## LiInTe2 (Fd-3m)
DFT-r2SCAN results
remark: doubtful
DOS within ~0.4 eV of EF: 0.148 states/eV per atom